DFT results

We ran RPBE on diffusion of the W self-interstitial along the coincidence interface of tetragonal WSi2(110) with Ta-terminated WC-type TaN(0001) (matched at 4:9 surface cells, rotated by 0.2°, TaN strained by 3.1% and 2.3%) (remark: the same calculation in r2SCAN missed its lab check; an idealized interface; may depend on the cell's width; the defect's lowest form includes an antisite, and might come apart) and found that its E_segr vs the same defect in bulk WSi2 (<0 = bound) is -4.30 eV. We ran DFT-r2SCAN on diffusion of the pair of substitutional S and a vacancy on Si sites along the coincidence interface of tetragonal WSi2(110) with Ti-terminated TiN(111) (matched at 4:9 surface cells, rotated by 0.2°, TiN strained by 1.2% and 0.4%) (remark: this method missed its lab check; an idealized interface) and found that its E_segr vs the same defect in bulk WSi2 (<0 = bound) is -2.02 eV. When diffusion of the Si self-interstitial along the (211) twin boundary in C11b WSi2 is calculated with DFT-r2SCAN (remark: not checked against measurements), the E_segr vs the same defect in bulk WSi2 (<0 = bound) is -3.85 eV.